Simulation summary

Formula  Space group  Case  Theory  Calculated gap between filled and empty levels [eV]
GeSb2S4  R3m  I substituting for S (site 2 of 4), 1 in 16  DFT-LDA  0.000